ScIn3O6 [R3] by r²SCAN -> shear modulus 72 GPa, Young's modulus 190 GPa
ordered MgIn$_{0.25}$Ga$_{1.75}$Te$_{4}$ [P$\bar{4}$] by r²SCAN -> shear modulus 17 GPa, Young's modulus 42 GPa